Calculated properties

| Formula | Symmetry | Case | Theory | Remark | Result |
|---|---|---|---|---|---|
| CuMgY | P-62m, No. 189 | point defect Lu_Y, 16.7% Lu | optB88-vdW | - | density of states within about 0.4 eV of the Fermi energy 0.802 states/eV per atom |
| Pd4Sc5Zn | P4/mmm, No. 123 | - | r2SCAN+SOC | - | density of states within about 0.4 eV of the Fermi energy 0.674 states/eV per atom |
| T′-phase lanthanum cuprate | - | point defect Li_Cu, 1 in 5 | GGA-PBEsol | doubtful: the average over energy may be far from the value at the Fermi level itself, and can even change the other way | density of states within about 0.4 eV of the Fermi energy 0.427 states/eV per atom |
| Mg7Sn | I4/mmm, No. 139 | point defect Bi_Sn, 1 in 9 | LDA | - | density of states within about 0.4 eV of the Fermi energy 0.395 states/eV per atom |
| Ca2Ir3V | P6_3/mmc, No. 194 | - | MVS | - | density of states within about 0.4 eV of the Fermi energy 0.601 states/eV per atom |
| Cu4MgTi | F-43m, No. 216 | - | r²SCAN | - | density of states within about 0.4 eV of the Fermi energy 0.622 states/eV per atom |
| Al2InTi9 | P4/mmm, No. 123 | - | r²SCAN | - | density of states within about 0.4 eV of the Fermi energy 1.144 states/eV per atom |
| V3S4 | P63/m | - | LDA | - | density of states within about 0.4 eV of the Fermi energy 0.603 states/eV per atom |
| Y4CuSn8 | Pmm2 | Lu substituting for Y (site 2 of 4), 1 in 8 | r2SCAN+rVV10+SOC | doubtful | density of states within about 0.4 eV of the Fermi energy 0.343 states/eV per atom |
| N2TaY | Pnma, No. 62 | - | r²SCAN | - | density of states within about 0.4 eV of the Fermi energy 0.184 states/eV per atom |
| SSbU | P4/nmm, No. 129 | - | PBEsol+SOC | - | density of states within about 0.4 eV of the Fermi energy 1.679 states/eV per atom; maximum local spin moment 1.754 μ_B; maximum absolute site-resolved orbital moment m_orb 1.832 μ_B |
| Ca2RhPdN | P4/mmm | neutral Ca-on-Pd antisite, 40-atom cell | r2SCAN+SOC | doubtful: the average over energy may be far from the value at the Fermi level itself, and can even change the other way | density of states within about 0.4 eV of the Fermi energy 0.389 states/eV per atom |